Calculated properties

GGA-PBEsol run on nickel metavanadate(0 1 0) (space group Amm2), 5.3 Å thick finished: ionization potential (IP) = 7.15 eV
r²SCAN run on MoFe2Pt3 (space group P4/mmm), (110) surface, 3.8 Å film finished: spin polarisation near the Fermi level = -61.18 %, highest spin magnetic moment among all atomic sites = 3.410 μB
r2SCAN+SOC run on Nb2WSi3C6 (space group P3m1), neutral C vacancy (site 5 of 6), 48-atom cell, from the pure elements (remark: doubtful: it includes the strain energy of another functional's geometry) finished: formation enthalpy = 1.02 eV
SOGGA run on Mn2FeGa (space group Fm-3m), (110) surface, 4.1 Å film finished: work function φ = 4.57 eV
GGA-PBEsol run on Zr2CoS4(0 1 0) (space group Cm), 5.4 Å thick finished: magnetic moment per atom = 0.24 μB per atom
sX-LDA run on AcAt3(0001) (space group P63/m), 4.9 Å thick finished: theoretical lowest direct band-gap energy E_dir = 3.810 eV
HSE run on Na4RuH6 (space group R-3c), Re substituting for Ru, 1 in 4 finished: theoretical occupied-unoccupied gap = 1.562 eV, total magnetic moment per cell = 1 μB, highest spin magnetic moment among all atomic sites = 0.928 μB
HSE run on Cu4Sn3Pb5 (space group P-43m) finished: frequency of the highest optical mode at Γ in the computed cell = 130.6 cm-1
r²SCAN run on AgBiF4(1 0 1) (space group P4/mmm), 9.8 Å thick finished: electron affinity χ = 3.82 eV
HSE run on RuOsSe4 (space group P2/m), neutral vacant ruthenium site, 24-atom simulation cell finished: theoretical widest DOS gap near the Fermi level EF = 0.502 eV, theoretical occupied-unoccupied gap = 0.000 eV
GGA-PBEsol run on In2Te (space group C2/m), (001) surface, 12.4 Å film finished: average nearest-neighbour interatomic distance = 3.008 angstrom, height difference between the highest and lowest nuclei in the film = 10.06 angstrom, minimum interatomic distance = 2.881 angstrom
r2SCAN+D3(BJ) run on Bi4Sb2S2Te7 (space group P1), nanosheet, 1L (remark: doubtful: it includes the strain energy of another functional's geometry) finished: formation energy per atom = -0.18 eV/atom